amorphous Si3N4 with 4.3 NH2 and 4.3 NH per nm², reaction Ru(tmm)(CO)3 → Ru(tmm)(CO)2* + CO (Ru(tmm)(CO)3 = tricarbonyl(trimethylenemethane)ruthenium), 1.16 nm² cell, gas at 10 Pa by transition-state theory on HSE06-D3(BJ)//r2SCAN+rVV10 (remark: not checked against measurements; its edge-sharing tetrahedra may be unusually reactive; one patch of a glass that a learned potential made; the slab has a lower form) => Arrhenius activation energy of the gaseous product's desorption step, 250 °C 0.14 eV, log10[k_des(product) (s⁻¹)] at 250 °C 12.9
amorphous Al2O3 with 7.2 OH per nm², reaction Ru(tmm)(CO)3 → Ru(tmm)(CO)2* + CO (Ru(tmm)(CO)3 = tricarbonyl(trimethylenemethane)ruthenium) at a full inhibitor layer of bis(dimethylamino)dimethylsilane (bound by SiMe2(NMe2)2 + H* → SiC4H12N* + C2H7N; 1.8 per nm²), less one molecule per cell,, 1.11 nm² cell, gas at 10 Pa by transition-state theory on ωB97M-V//r2SCAN+rVV10 (remark: not checked against measurements; one patch of a glass that a learned potential made; the slab has a lower form; with estimated vibrations) => Arrhenius activation energy of the gaseous product's desorption step, 250 °C 0.27 eV, log10[k_des(product) (s⁻¹)] at 250 °C 12.0
Si(100)-(2×1), with one H on each dimer atom, reaction Si-H* + RuCp2 → Si-Ru(C5H5)* + CpH (RuCp2 = bis(cyclopentadienyl)ruthenium), 1.18 nm² cell, gas at 10 Pa by transition-state theory on HSE06-D3(BJ)//r2SCAN+rVV10 (remark: not checked against measurements) => Arrhenius activation energy of the gaseous product's desorption step, 250 °C 0.63 eV, log10[k_des(product) (s⁻¹)] at 250 °C 12.1
amorphous SiO2 surface with an OH density of 4.1 nm⁻², reaction O-H* + LaCp3 → O-La(C5H5)2* + CpH (LaCp3 = tris(cyclopentadienyl)lanthanum), 1.45 nm² cell, gas at 10 Pa by transition-state theory on rev-vdW-DF2//r2SCAN+rVV10 (remark: not checked against measurements; one patch of a glass that a learned potential made; the slab has a lower form) => Arrhenius activation energy of the gaseous product's desorption step, 250 °C 0.45 eV, log10[k_des(product) (s⁻¹)] at 250 °C 12.3
W(110) (clean surface), reaction [C2H5O]* + MoOCl4 → Cl* + [C2H5O]MoOCl3 at a full inhibitor layer of ethanol (bound by EtOH → C2H5O* + ½ H2; 6.7 per nm²), 1.48 nm² cell, gas at 10 Pa by transition-state theory on r2SCAN+rVV10 (remark: not checked against measurements; each molecule is taken to wait as the bound ion; other bonds change too; with estimated vibrations) => Arrhenius activation energy of the gaseous product's desorption step, 400 °C 1.66 eV, log10(A_des / s⁻¹) for the gaseous product at 400 °C 19.3, log10[k_des(product) (s⁻¹)] at 400 °C 6.9
amorphous HfO2 surface with an OH density of 6.7 nm⁻², reaction [C2H5O]* + HfI4 → I* + [C2H5O]HfI3 at a full inhibitor layer of ethanol (bound by EtOH + OH* → C2H5O* + H2O; 5.9 per nm²), less one molecule per cell,, 1.19 nm² cell, gas at 10 Pa by transition-state theory on r2SCAN+rVV10 (remark: not checked against measurements; in the adsorbed product the ligand only bridges to the surface; one patch of a glass that a learned potential made; with estimated vibrations) => Arrhenius activation energy of the gaseous product's desorption step, 250 °C 0.86 eV, log10(A_des / s⁻¹) for the gaseous product at 250 °C 20.1, log10[k_des(product) (s⁻¹)] at 250 °C 11.8
hydroxylated monoclinic ZrO2(-111), with 4.5 bridging OH per nm², reaction O-H* + HfCp(NMe2)3 → O-Hf(C5H5)(NMe2)2* + HNMe2 (HfCp(NMe2)3 = (cyclopentadienyl)tris(dimethylamido)hafnium), 1.33 nm² cell, gas at 10 Pa by transition-state theory on HSE06-D3(BJ)//r2SCAN+rVV10 (remark: not checked against measurements; a lower, reacted state exists) => Arrhenius activation energy of the gaseous product's desorption step, 250 °C 1.29 eV, log10[k_des(product) (s⁻¹)] at 250 °C 5.4
Cu2O(100) with 5.6 bridging OH per nm² (a model of copper's native oxide), reaction O-H* + SiMe2(NMe2)2 → O-SiMe2(NMe2)* + HNMe2 (SiMe2(NMe2)2 = bis(dimethylamino)dimethylsilane), 1.43 nm² cell, gas at 10 Pa by transition-state theory on r2SCAN+rVV10 (remark: not checked against measurements) => Arrhenius activation energy of the gaseous product's desorption step, 250 °C 0.34 eV, log10(A_des / s⁻¹) for the gaseous product at 250 °C 15.8, log10[k_des(product) (s⁻¹)] at 250 °C 12.5
amorphous Ta2O5 surface with an OH density of 4.7 nm⁻², reaction O-H* + HfCp2Me2 → O-Hf(C5H5)2Me* + CH4 (HfCp2Me2 = bis(cyclopentadienyl)dimethylhafnium), 1.27 nm² cell, gas at 10 Pa by transition-state theory on rev-vdW-DF2//r2SCAN+rVV10 (remark: not checked against measurements; one patch of a glass that a learned potential made; the slab has a lower form) => Arrhenius activation energy of the gaseous product's desorption step, 250 °C 0.10 eV, log10[k_des(product) (s⁻¹)] at 250 °C 12.2
Cu(111) (clean surface), reaction [C4H9S]* + AlMe2(OiPr) → Me* + [C4H9S]AlMe(OiPr) (AlMe2(OiPr) = isopropoxodimethylaluminium) at a full inhibitor layer of butanethiol (bound by BuSH → C4H9S* + ½ H2; 6.1 per nm²), less one molecule per cell,, 1.48 nm² cell, gas at 10 Pa by transition-state theory on optB88-vdW//r2SCAN+rVV10 (remark: not checked against measurements; the separated products may be too high; with estimated vibrations) => Arrhenius activation energy of the gaseous product's desorption step, 250 °C 1.13 eV, log10[k_des(product) (s⁻¹)] at 250 °C 8.6
amorphous TiO2 surface with an OH density of 4.1 nm⁻², reaction O-H* + HfCl4 → O-HfCl3* + HCl at a full inhibitor layer of 3-hexyne (bound by hexyne + H* → C6H11*; 2.7 per nm²), less one molecule per cell,, 1.46 nm² cell, gas at 10 Pa by transition-state theory on rev-vdW-DF2//r2SCAN+rVV10 (remark: not checked against measurements; one patch of a glass that a learned potential made; the separated products may be too high; with estimated vibrations) => Arrhenius activation energy of the gaseous product's desorption step, 250 °C 0.48 eV, log10[k_des(product) (s⁻¹)] at 250 °C 11.2
hydroxylated hexagonal La2O3(0001), with 10.0 OH per nm², reaction O-H* + HfCl4 → O-HfCl3* + HCl, 1.20 nm² cell, gas at 10 Pa by transition-state theory on r2SCAN+rVV10 (remark: not checked against measurements; other bonds change too; the slab has a lower form; the surface has many forms, and lower ones may exist; with estimated vibrations) => Arrhenius activation energy of the gaseous product's desorption step, 250 °C 0.52 eV, log10(A_des / s⁻¹) for the gaseous product at 250 °C 17.2, log10[k_des(product) (s⁻¹)] at 250 °C 12.2